{"compound": "(001)-oriented SrRbCl3 surface", "space_group": "Pnma", "system": "11.4 Å thick film", "method": "HISS", "computed band gap [eV]": 6.52}
{"compound": "(100)-oriented CdLiCsTe2 surface", "space_group": "I-4m2", "system": "4.6 Å thick film", "method": "HSE06", "computed band gap [eV]": 2.81}
{"compound": "AlY3Se2", "system": "(001) slab, thickness t ≈ 13 Å (ordered-cell indices), La substitution at the outermost Y sites", "method": "HSE06", "computed band gap [eV]": 0.00}
{"compound": "Zn2CdSSe2", "space_group": "I-4m2", "method": "HSE06", "computed band gap [eV]": 2.10}